According to DFT (r2SCAN), a (10-10) film of TiCoGe (ca. 10 Å thick, in the ordered crystal's own setting) has a workfunction of 4.8 eV.